Simulation summary

## reactant complex for abstraction by H from Nb(N(CH3)2)5 in the gas phase, yielding Nb(CH3NCH2)(N(CH3)2)4 and H2, total electron spin 1/2
ωB97X-D3(BJ) results
entropy minus the summed entropies of the isolated reactants, all at 1 bar and 298 K: -88.8 J/(mol K)
Nb–H distance for the extra bond between the two reactants: 1.79 Å
order of the additional niobium-hydrogen bond between the two reacting species from Mayer analysis: 0.85
sum of Hirshfeld charges on the atoms of the first reactant: 0.12 e
net unpaired spin population on the atoms from the first reactant: 0.93

## m-hafnium oxide, nitrogen–tin defect pair (N_i–Sn_Hf), charge 0, spin 1/2, about C1 symmetry, nucleus: N with 1 O at 1.32 Å, 1 Sn at 2.09 Å and 2 Hf at 2.25 to 2.41 Å, part of the defect and with the most spin
r²SCAN on HSE06 geometries results
atomic spin population (Voronoi partitioning): 0.529 electrons

## N vacancy with added H near the interface of Si3N4 on the polar faces of GaN, depth 1.2 Å in a-Si3N4 from interface 1 with the Ga face (0001) of GaN
HSE06 results
remark: one site in one model; not checked against measurements
E_b (>0 bound) vs. interstitial H at 1.8 Å in a-Si3N4, E_F = E_CBM(GaN): 0.16 eV

## bare Al(111), ordered monolayer of the phosphonic acid C12H27O3P (R-PO(OH)2 → RPO3* + H2, R = dodecyl)
optB88-vdW on rev-vdW-DF2 geometries results
remark: this kind of calculation missed its lab check; at one density or more, the molecules pull a cation off the surface, and may etch it
surface density that minimises the energy per adsorbed molecule (3.63, 4.15 and 4.84 compared): 4.84 molecules/nm²

## monoclinic zirconia [P2_1/c, monoclinic], yttrium–nitrogen defect pair (Y_Zr–N_O), ground-state structure at each charge state q
HSE06 results
remark: not checked against measurements
P_min (q = +4, E_F at VBM), lowest principal value of the elastic dipole tensor P_ij (P > 0 for expansion): 12.6 eV
intermediate principal value of the elastic dipole tensor (positive = expansive) for charge state +4, Fermi level at the VBM: 25.3 eV
largest eigenvalue of the defect force-dipole tensor at charge +4, with the Fermi level at the valence band edge (positive when the defect expands the lattice): 29.9 eV

## wurtzite aluminum nitride [P6_3mc, hexagonal], lithium–hafnium defect pair (Li_Al–Hf_Al), charge +1, spin 1, about Cs symmetry, nucleus: N with 2 Al at 1.85 Å, 1 Li at 1.98 Å and 1 Hf at 1.99 Å, 3.22 Å from the atom with the most spin
DD-PBE0 on HSE06 geometries results
¹⁴N isotropic hyperfine coupling constant: 3.00 MHz
¹⁴N anisotropic hyperfine constant b (A∥ = a + 2b): 1.29 MHz
e²Qq/h (¹⁴N): -1.09 MHz
atomic spin population (Voronoi partitioning): 0.062 electrons

## CoAl [Pm-3m], Ar migration by the interstitial mechanism, under 1 bar of Ar, as if the solution stayed dilute and no compound formed
r²SCAN + harmonic transition-state theory results
remark: not checked against measurements; run without spin, though r2SCAN would give the crystal moments; the small cell strains the interstitial, raising its energy; the small cell strains the saddle, raising its energy
log₁₀[Φ/(atoms m⁻¹ s⁻¹)] at 100 °C: -179.2
log₁₀[Φ/(atoms m⁻¹ s⁻¹)] at 400 °C: -92.5
log₁₀[Φ/(atoms m⁻¹ s⁻¹)] at 800 °C: -52.3

## Ni (nickel) [Fm-3m, cubic], type-B ledge (close-packed, with a triangular microfacet as its riser) on the (111)-oriented surface, no reconstruction, monolayer-high
RPBE on rescaled PBEsol geometries results
remark: the same calculation in r2SCAN+rVV10 missed its lab check
formation energy per unit step length extrapolated to the non-interacting step limit from terrace widths between 4.9 and 13.4 Å: 130.5 meV/Å

## dehydrated amorphous SiO2 with strained, exposed Si sites and 1.4 free OH/nm², O atom (bonded to C and Si; accepting an H bond from O; one of 3 alike) of intact adsorbed (3-aminopropyl)triethoxysilane, adsorbate coverage of 0.69 per nm²
PBEsol ΔSCF on r²SCAN+rVV10 geometries results
remark: its lab check passed, but had no case like this; one small patch, and a learned potential made the glass; the surface is metastable, as it has a lower form
O 1s BE (vs. E_vac of the adsorbate-free surface, one-point calibration to experiment): 538.24 eV
O 1s relative binding energy (substrate line set to zero): 0.06 eV

## F–Si(100)(2×1) with one Si–F bond per dimer atom, C atom (bonded to H, 2 C and O) of intact adsorbed AlMe2(OiPr), adsorbate coverage of 0.85 per nm²
r²SCAN+rVV10 results
remark: at best metastable, as a reacted form is lower
C-H bond distance: 1.10 Å
carbon–carbon bond length: 1.51 Å
C-O bond distance: 1.53 Å
height above the topmost non-hydrogen atom of the adsorbate-free surface: 1.5 Å

## polar orthorhombic (Pca21) ZrO2 with In on 6.25% of the cation sites and compensating vacancies on 1.56% of the O sites, (001) film at +2% biaxial strain, one quasi-random Zr30In2O63 cell, uniform polarization reversal with the polar and spacer layers swapping roles
HSE06 on r²SCAN+rVV10 geometries results
remark: not checked against measurements; the path passes a structure below both polar states; the band's highest image may be no saddle; may be too low, as this method's own top may lie elsewhere
activation barrier for ferroelectric switching: 12.8 meV per formula unit

## single Hf atom on S-deficient freestanding monolayer 1T-TiS2, with a closest pair of S atoms removed from the top and bottom surfaces, as-landed position, N_sheet = 46 with PBC
r²SCAN+rVV10 results
Φ (atom side): 4.96 eV

## amorphous indium-gallium oxide (1:2 In:Ga), O atom (bonded to 3 In and 1 Ga; 3.18 Å from the defect) at an O vacancy (charge 0; the missing O was bonded to 2 Ga; nearest metals Ga at 1.6 Å, Ga at 1.7 Å, Ga at 2.6 Å, In at 3.3 Å and In at 3.5 Å)
LAK on r²SCAN geometries results
remark: such values missed their lab check; a learned potential made the glass
C_Q (e²qQ/h) of ¹⁷O: 1.29 MHz

## HfZrO4 (HZO) [Pc, monoclinic], nitrogen–gallium defect pair (N_O–Ga_Hf), polar orthorhombic phase, Hf and Zr in alternate (001) planes, charge +3, spin 1/2, on the O site with 1 Hf and 2 Zr at a mean 2.11 Å, about C1 symmetry, nucleus: O with 1 N at 1.30 Å, 1 Zr at 2.20 Å and 1 Hf at 2.42 Å, 1.3 Å from the atom with the most spin
r²SCAN on HSE06 geometries results
C_Q(¹⁷O): -11.3 MHz
atomic spin population (Voronoi partitioning): 0.254 electrons

## cubic Y2O3 [Ia-3], Al on Y's site next to Si on Y's site, charge +1, C1 symmetry, local vibrational mode: the 3rd highest of 5, mainly a stretch of O-Si
r2SCAN results
remark: its lab check passed, but had no case like this
harmonic wavenumber: 769 1/cm
harmonic frequency with the defect's ²⁸Si replaced by ³⁰Si: 761 1/cm
harmonic wavenumber after ¹⁶O → ¹⁸O isotopic substitution of one oxygen atom 1.69 Å from the defect's silicon: 749 1/cm

## amorphous In2O3, O atom (bonded to 3 In; 3.97 Å from the defect) at interstitial H (charge +1; as a hydroxyl; nearest metals In at 2.6 Å, In at 2.6 Å, In at 2.6 Å, In at 2.7 Å and In at 2.8 Å)
HSE06 on r²SCAN geometries results
remark: such values missed their lab check; a learned potential made the glass; the sign means little, as η is near 1
C_Q (e²qQ/h) of ¹⁷O: 3.69 MHz

## the reaction CF2C(O)O* → CF2* + CO2* on Rh(100)
harmonic transition-state theory on RPBE//rev-vdW-DF2 results
log10 of the rate constant of the forward reaction in s⁻¹ at 200 °C: 5.1
log10 of the rate constant of the forward reaction in s⁻¹ at 300 °C: 6.6
log10 of the rate constant of the forward reaction in s⁻¹ at 400 °C: 7.6
log10 of the reverse rate constant in s⁻¹ at 300 °C, per site at unit coverages: 2.1

## V_O with added H near the a-HfO2/a-Al2O3 interface, 0.9 Å into the a-HfO2 from interface 1
HSE06 results
remark: one site in one model; a metastable level; the passivant doesn't stay bonded at the defect; includes a wider rearrangement of the stack; this method missed its lab check
thermodynamic transition level ε(+2/+1) relative to the valence band maximum of amorphous HfO2: 1.40 eV

## SiO2 on (110)-oriented Si, O atom (bonded to 2 Si at 1.60 to 1.72 Å with an angle of 138°; 3.4 Å from the defect's centre; 0.1 Å into the amorphous SiO2 from the interface) at interstitial H (charge -1; 2.6 Å into the Si from the interface) in a stack
PBEsol ΔSCF on HSE06 geometries results
remark: atoms' shifts narrowly missed their lab check; one small model of the interface
O 1s chemical shift from the average binding energy in the bulk-like region of the amorphous SiO2 in the absence of the defect: -2.17 eV
oxygen 1s chemical shift excluding final-state screening, referred to the average photoemission line inside the amorphous SiO2 film without the defect: -0.96 eV
ΔBE(O 1s), final-state component, w.r.t. avg. BE inside defect-free a-SiO2: -1.21 eV

## gaseous VCl3(NiPr2)⁺, cation of: trichloro(diisopropylamido)vanadium
ωB97M-V//ωB97X-D3(BJ) results
remark: the ion is at best metastable
lowest-energy spin multiplicity: 1

## gaseous Te(NEtMe)2, name: bis(ethylmethylamido)tellurium
ωB97M-V without VV10//ωB97X-D3(BJ) results
remark: not checked against measurements
static electronic polarizability (α_xx + α_yy + α_zz)/3: 19.8 Å^3

## F⁻ attack on a SiF3-OSi(OH)3 cluster representing SiO2 with Si–O bond rupture in aqueous medium, associative pathway, 4 additional explicit waters, etchant concentration 1 mol/L
LC-ωPBE-D3(BJ)/SMD//B3LYP-D4 results
remark: this method missed its lab check
maximum Gibbs energy rise from the reactants or any minimum to a later transition state at 25 °C: 37.1 kJ/mol
log10(k_Eyring/s⁻¹) per bond at 25 °C with 1 mol/L etchant: 6.3

## AlP (F-43m) with Ge on 1.56% of the P sites (3.8×10²⁰ cm⁻³), periodic array of neutral dopants, at the undoped r2SCAN lattice, site symmetry 3m, no spin-orbit coupling
LAK on r²SCAN geometries results
remark: not checked against measurements; another form is close in energy, and other methods may prefer it; the valence band edge is ill-defined
calculated mean energy of the second-lowest minority-spin Ge p level in the gap (above the valence band edge): 0.92 eV
calculated bottom of the second-lowest minority-spin Ge p level in the gap (above the valence band edge): 0.82 eV
calculated top of the second-lowest minority-spin Ge p level in the gap (above the valence band edge): 1.06 eV
filling of the second-lowest minority-spin Ge p level in the gap: 0.0 %
share on Ge of the second-lowest minority-spin Ge p level in the gap: 38 %

## second transition state in the aqueous cleavage of the Si-O bond of Si(OH)3-OB(OH)3⁻ (a cluster model of borosilicate glass) by HF2⁻ with NH4⁺, 3 further explicit waters, etchant at 1 mol/L, its parts already together, associative path; at this point: H transfer
B3LYP-D4/C-PCM results
distance between the central Si and the leaving O: 1.763 Å
imaginary frequency (absolute value): 388 1/cm